Q: What does HSE06+D3(BJ) give for TaBSe [R-3m] (remark: without LO-TO splitting)?
A: The highest-frequency Γ mode without LO–TO splitting is 710 1/cm.